Simulation summary

Compound, Symmetry, Case, Theory, Remark, Result
ScYCSe, No. 186, -, GGA-PBEsol, -, N(E) within ~0.2 eV of E_F 0.088 states/eV per atom; modulus of rigidity (Hill average) 75.81 GPa; polycrystalline Young's modulus (Hill) 186.0 GPa; c11 203.1 GPa; c12 68.34 GPa; c13 61.74 GPa
Bi₂ZrHf₃As₂ (11-20) surface, No. 156, 5.9-Å-thick slab, WC, -, N(E) within ~0.2 eV of E_F 0.452 states/eV per atom
Ta2VC2, R-3m, "(11-20) surface, 9.2 Å film", HSE, -, N(E) within ~0.2 eV of E_F 0.443 states/eV per atom
MoTi₄, No. 87, -, r²SCAN, -, N(E) within ~0.2 eV of E_F 1.491 states/eV per atom
SnWS₃Se (110) surface, No. 44, 15.3-Å-thick slab, rev-vdW-DF2, -, N(E) within ~0.2 eV of E_F 0.407 states/eV per atom
half-Heusler NiTiSb (110) surface, -, 12.5-Å-thick slab, v2-sregTM, -, N(E) within ~0.2 eV of E_F 0.668 states/eV per atom
AuCd-type PtNb (100) surface, -, 6.9-Å-thick slab, r²SCAN, -, N(E) within ~0.2 eV of E_F 1.055 states/eV per atom
PdPtFeV (100) surface, No. 119, 7.5-Å-thick slab, vdW-DF2, doubtful, N(E) within ~0.2 eV of E_F 1.334 states/eV per atom; electron spin polarization in an energy window around E_F -0.85 %; maximum spin magnetic moment on a single atom 2.998 μB
Ru₅NbSi₄ (110) surface, No. 123, 4.1-Å-thick slab, HSE, -, N(E) within ~0.2 eV of E_F 0.507 states/eV per atom
CoTi₄ (100) surface, No. 87, 7.0-Å-thick slab, BLYP, -, N(E) within ~0.2 eV of E_F 1.290 states/eV per atom
RhFeTi₄ (110) surface, No. 123, 4.2-Å-thick slab, GGA-PBEsol, doubtful, N(E) within ~0.2 eV of E_F 1.446 states/eV per atom
GaPdRuHf, No. 119, -, GGA-PBEsol, -, N(E) within ~0.2 eV of E_F 0.273 states/eV per atom; ⟨v_F⟩ 6.827 10⁵ m/s; modulus of rigidity (Hill average) 73.07 GPa; polycrystalline Young's modulus (Hill) 195.1 GPa; c11 254.2 GPa; c12 169.6 GPa
ScYLa₂ (11-20) surface, No. 160, 3.5-Å-thick slab, HSE, -, N(E) within ~0.2 eV of E_F 1.582 states/eV per atom
TaZr₃C₂N₂ (11-20) surface, No. 166, 8.0-Å-thick slab, SG4, -, N(E) within ~0.2 eV of E_F 0.390 states/eV per atom
PtIr₂ (0001) surface, No. 164, 6.7-Å-thick slab, HISS, -, N(E) within ~0.2 eV of E_F 0.949 states/eV per atom
RuCo3, P-6m2, "(11-20) surface, 5.1 Å film", HSE, -, N(E) within ~0.2 eV of E_F 0.348 states/eV per atom; electron spin polarization in an energy window around E_F -22.68 %; maximum spin magnetic moment on a single atom 2.183 μB
Co2Pt3Cu, P4/mmm, "(101) surface, 5.2 Å film", HSE12, -, N(E) within ~0.2 eV of E_F 0.335 states/eV per atom; electron spin polarization in an energy window around E_F -0.57 %; maximum spin magnetic moment on a single atom 2.523 μB
Hf4RhPd, Cmmm, -, GGA-PBEsol, -, N(E) within ~0.2 eV of E_F 0.624 states/eV per atom
Zr4Zn2S, C2/m, "(100) surface, 8.9 Å film", GGA-PBEsol, -, N(E) within ~0.2 eV of E_F 1.095 states/eV per atom
Cu8Al, -, "(100) film, about 8 Å thick ({110} on the underlying cubic axes), with Co for the outermost Cu", GGA-PBEsol, -, N(E) within ~0.2 eV of E_F 1.129 states/eV per atom; electron spin polarization in an energy window around E_F -68.50 %; maximum spin magnetic moment on a single atom 1.736 μB
La2IrAg, R-3m, -, BEEF-vdW, doubtful, N(E) within ~0.2 eV of E_F 0.422 states/eV per atom
ZnCa₄Ba (110) surface, No. 123, 10.8-Å-thick slab, r2SCAN+SOC, doubtful, N(E) within ~0.2 eV of E_F 1.211 states/eV per atom
Fe₂Ba₂OSe₂F₂ (100) surface, No. 139, 6.2-Å-thick slab, HSE, -, N(E) within ~0.2 eV of E_F 0.144 states/eV per atom; electron spin polarization in an energy window around E_F -1.62 %; maximum spin magnetic moment on a single atom 3.331 μB
Au₂V₃ (110) surface, No. 139, 8.6-Å-thick slab, r2SCAN+SOC, -, N(E) within ~0.2 eV of E_F 0.773 states/eV per atom